Calculated properties

Crystal  System  Theory  Minimum Al–Al bond length [angstrom]  Longest Al–Al bond [angstrom]  Al–O(ads) bond length [angstrom]
bare Al(111) surface  surface Al atom (bonded to 6 Al, and to O of the adsorbate; 0.4 Å above the adsorbate-free surface's top heavy atom) beside intact adsorbed AlMe2(OiPr), coverage 0.91 per nm²  r2SCAN+rVV10  2.82  2.90  1.87